With HSE06 hybrid DFT, we obtain for a Ge monovacancy near the interface between GeO2 and Ge(001) (0.9 Å into the Ge from interface 1, at a site bonded to 2 Ge + 2 O) (remark: one site in one model; one charge is only metastable; the defect moves or rebonds away from this site; includes a wider rearrangement of the stack; not converged with the cell's size; this method missed its lab check) a transition level above valence band of Ge (0/-2) of 0.70 eV, a transition level below conduction band of Ge (0/-2) of -0.03 eV, a transition level above valence band of amorphous GeO2 (0/-2) of 4.25 eV, a transition level below conduction band of amorphous GeO2 (0/-2) of 0.94 eV, a transition level above valence band of Ge (-2/-4) of 0.90 eV and a transition level below conduction band of Ge (-2/-4) of -0.24 eV.